Calculated properties

zinc-blende InBi, (110) surface plane, 14.2 Å thick film
functional: optB88-vdW
remark: doubtful: it includes the strain energy of another functional's geometry
surface energy: 0.3 J/m2

ordered Ta₀.₂₅Nb₀.₇₅ (Fm3̄m), (110) surface plane, 4.6 Å thick film
functional: DFT-PBE
remark: doubtful: it includes the strain energy of another functional's geometry
surface energy: 2.2 J/m2

B-Ta₂O₅ (C2/c), (001) surface plane, 10.7 Å thick film
functional: DFT-PBEsol
surface energy: 1.7 J/m2

ordered Zr₀.₅Ti₀.₅Si₂ (Amm2), (010) surface plane, 7.2 Å thick film
functional: DFT-r2SCAN
surface energy: 2.0 J/m2

RhCo (P6₃/mmc), (101̄0) surface plane, 4.5 Å thick film
functional: MACE-MPA-0 (machine-learned potential)
surface energy: 2.0 J/m2

HfNi₃ (P6₃/mmc), (0001) surface plane, 10.7 Å thick film
functional: DFT-r2SCAN
remark: doubtful: it includes the strain energy of another functional's geometry
surface energy: 2.3 J/m2

ordered Ta₀.₂₅Nb₀.₇₅S₂ (Cmmm), (100) surface plane, 8.5 Å thick film
functional: WC
remark: doubtful: it includes the strain energy of another functional's geometry
surface energy: 0.5 J/m2

LiCuPb (P63/mmc), (11-20) surface, 7.0 Å film
functional: PET-OMAD-S (machine-learned potential)
surface energy: 0.7 J/m2

α-Al2O3 (R-3c), (0001) surface, 6.6 Å film
functional: DFT-PBE
surface energy: 1.5 J/m2
experimental value: Al2O3 (R-3c): mean surface energy = 1 J/m² (from equilibrium with liquid nickel, sessile drop)

wurtzite AlP (P6₃mc), (101̄0) surface plane, 13.3 Å thick film
functional: PBE+D3
surface energy: 1.0 J/m2

Fe3Ni2 (C2/m), (110) surface, 3.7 Å film
functional: EAM (force field)
surface energy: 1.8 J/m2

GeSb₂Te₄ (R3̄m), (101̄1) surface plane, 7.3 Å thick film
functional: PW91
remark: doubtful: it includes the strain energy of another functional's geometry
surface energy: 0.3 J/m2

tetragonal rutile SnO₂, (001) surface plane, 6.5 Å thick film
functional: PET-OMAD-S (machine-learned potential)
surface energy: 1.8 J/m2

K₂Au₃ (Immm), (100) surface plane, 7.3 Å thick film
functional: PET-OMAD-S (machine-learned potential)
surface energy: 0.5 J/m2

MgLiBi (F4̄3m), (110) surface plane, 7.0 Å thick film
functional: rSCAN
remark: doubtful: it includes the strain energy of another functional's geometry
surface energy: 0.4 J/m2

beta-Y2Si2O7 (C2/m), (110) surface, 10.7 Å film
functional: SevenNet-l3i5 (machine-learned potential)
surface energy: 0.9 J/m2

CoCu₂ (I4/mmm), (001) surface plane, 16.5 Å thick film
functional: DFT (LDA)
remark: doubtful: it includes the strain energy of another functional's geometry
surface energy: 2.0 J/m2

rock-salt ThN (Fm-3m), (001) surface, 12.8 Å film
functional: r²SCAN+rVV10
remark: doubtful: it includes the strain energy of another functional's geometry
surface energy: 1.5 J/m2

Ti (P6/mmm), (11-20) surface, 11.3 Å film
functional: LDA (VWN)
remark: doubtful: it includes the strain energy of another functional's geometry
surface energy: 2.3 J/m2
experimental value: Ti (phase not stated): mean surface energy = 1.7 J/m² (high temperature, printed temperature unit doubtful)

NiAl (P6/mmm), (10-11) surface, 7.6 Å film
functional: EAM (force field)
surface energy: 1.6 J/m2

Rh, (001) surface plane, 5.7 Å thick film
functional: PW91
remark: doubtful: it includes the strain energy of another functional's geometry
surface energy: 2.3 J/m2

RuCo₂ (P3̄m1), (0001) surface plane, 6.2 Å thick film
functional: vdW-DF-C09
remark: doubtful: it includes the strain energy of another functional's geometry
surface energy: 3.0 J/m2

In2AlGaP4 (Cm), (010) surface, 6.1 Å film
functional: DFT-r2SCAN
surface energy: 0.9 J/m2

Au3Cu (Pm-3m), (111) surface, 11.5 Å film
functional: PET-MAD-S 1.6 (machine-learned potential)
surface energy: 1.0 J/m2

YSc₂N₃ (Cmcm), (001) surface plane, 11.7 Å thick film
functional: r²SCAN+D3(BJ)-ATM
surface energy: 1.3 J/m2

MoAl5 (P6322), (10-10) surface, 8.5 Å film
functional: r²SCAN+rVV10
remark: doubtful: it includes the strain energy of another functional's geometry
surface energy: 2.3 J/m2

LaCu2 (P6/mmm), (11-20) surface, 8.5 Å film
functional: DFT-PBEsol
surface energy: 1.3 J/m2

GaNO₄ (I4̄), (100) surface plane, 4.5 Å thick film
functional: DFT (LDA)
remark: doubtful: it includes the strain energy of another functional's geometry
surface energy: -0.4 J/m2

NiAs-type PtSb (P63/mmc), (11-20) surface, 10.6 Å film
functional: DFT-PBEsol
remark: doubtful: it includes the strain energy of another functional's geometry
surface energy: 0.8 J/m2

delta′-LiAl₃ (Pm3̄m), (111) surface plane, 11.6 Å thick film
functional: MACE-MPA-0 (machine-learned potential)
surface energy: 0.6 J/m2

BaTl₂ (P6₃/mmc), (101̄0) surface plane, 9.1 Å thick film
functional: DFT-PBEsol
surface energy: 0.8 J/m2

Ta3Nb2C5 (Immm), (010) surface, 4.4 Å film
functional: PET-OMat-S (machine-learned potential)
surface energy: 1.4 J/m2